AlAs (aluminum arsenide) (F-43m), H_i at the Al-terminated core of the 90° Shockley partial, Burgers vector 1/6⟨112⟩, line along ⟨110⟩, glide plane (111), core structure: glide set, with the double-period reconstruction, one defect per 16.1 Å of line
functional: DFT (r2SCAN)
shortest interatomic distance from H in the bulk crystal (charge state -1): 1.85 Å
Löwdin partial charge of H in the bulk for the -1 charge state: -0.24 e

AlN (P63mc), interstitial H at the threading edge (a-type) dislocation, Burgers vector 1/3⟨11-20⟩, line along [0001], glide plane (1-100), core structure: 4 ring, one defect per 10.0 Å of line
functional: DFT (r2SCAN)
distance between H and its closest neighboring atom at the core, charge +1: 1.03 Å
Löwdin atomic charge of H at the dislocation core (defect charge state +1): 0.29 e
separation between the most favourable binding site and the centre of the dislocation core in charge state +1: 1.8 Å
percentage excess in Voronoi volume, in the pristine core, at its preferred site in charge state +1: 7.1 %